DFT results

copper(I) iodide (CuI) in F-43m (tensile axis ∥ [100], all other σij = 0) was studied in DFT (r2SCAN) (remark: past the first instability in r2SCAN), where its length of the most stretched Cu–I bond at 45% tensile strain equals 2.903 Å, its length of the most stretched Cu–I bond at 47.5% tensile strain equals 2.929 Å, its length of the most stretched Cu–I bond at 50% tensile strain equals 2.956 Å, its length of the most stretched Cu–I bond at 52.5% tensile strain equals 2.984 Å, its length of the most stretched Cu–I bond at 55% tensile strain equals 3.012 Å and its length of the most stretched Cu–I bond at 57.5% tensile strain equals 3.041 Å.